Calculated properties

Formula; Space group; System; Method; Remark; Result
Ru; Fm3̄m; substitutional Ni impurity, 1/27 substitution; DFT (PBEsol); -; electronic density of states near the Fermi level (within about 0.4 eV) 1.021 states/eV per atom
barium lanthanum yttrium oxide (Ba₈LaYO₁₀); P4; -; WC; -; electronic density of states near the Fermi level (within about 0.4 eV) 0.203 states/eV per atom
Ta₄AlC₃ MAX phase; -; O-on-C substitution (site 2 of 2), with 16.7% oxygen; SOGGA11; doubtful: the cells may differ in a second way, such as a distortion that only some of them made, so their differences needn't come from the stated change; electronic density of states near the Fermi level (within about 0.4 eV) 0.373 states/eV per atom
ScZrN; P3m1; C substituting for N, 1 in 9; r2SCAN meta-GGA; -; electronic density of states near the Fermi level (within about 0.4 eV) 0.694 states/eV per atom
Zr-Cu-Ga compound Zr₄CuGa; I422; -; HSE06 hybrid DFT; -; electronic density of states near the Fermi level (within about 0.4 eV) 0.751 states/eV per atom
indium sulfide (In₂S); R3̄m; neutral In interstitial, supercell size: 24 atoms; vdW-DF3-opt1; -; electronic density of states near the Fermi level (within about 0.4 eV) 0.317 states/eV per atom
Hf3Se2Te4; P3m1; -; v2-sregTM; doubtful; electronic density of states near the Fermi level (within about 0.4 eV) 0.182 states/eV per atom
W3P; C2; Te substituting for P, 1 in 8; DFT (PBEsol); -; electronic density of states near the Fermi level (within about 0.4 eV) 0.619 states/eV per atom
Ti₈C₂N₃; C2/m; neutral vacant N site (site 2 of 2), supercell size: 26 atoms; r2SCAN meta-GGA; -; electronic density of states near the Fermi level (within about 0.4 eV) 0.582 states/eV per atom
hafnium niobium vanadium nitride (HfNb₂V₃N₆); P3m1; Sb-on-Nb substitution (site 2 of 2), 1/8 substitution; r2SCAN meta-GGA; -; electronic density of states near the Fermi level (within about 0.4 eV) 0.380 states/eV per atom
Mn-Pt-Cu compound MnPtCu₂; I4/mmm; Ga-on-Cu substitution, with 25% gallium; OFR2; -; "electronic density of states near the Fermi level (within about 0.4 eV) 0.331 states/eV per atom; spin polarization near the Fermi level -10.93 %; total magnetization of the cell 8.211 μB; maximum atom-resolved spin moment 3.800 μB"
Sc3AgRh2Ge3; Amm2; -; r2SCAN meta-GGA; -; electronic density of states near the Fermi level (within about 0.4 eV) 0.483 states/eV per atom